Simulation summary

| Formula | Space group | System | Functional | Volume [A^3/atom] |
|---|---|---|---|---|
| HfFePd₆ | P4/mmm | ε_biax = -0.8% in the (001) plane | DFT-PBEsol | 14.7 |
| NaAgO2 | Pmmm | - | DFT (r2SCAN) | 12.9 |
| Ca4SbBr5 | C2/m | +3% uniaxial strain along [010] | DFT (r2SCAN) | 34.0 |
| Nb4GaTe8 | F-43m | - | TM | 26.4 |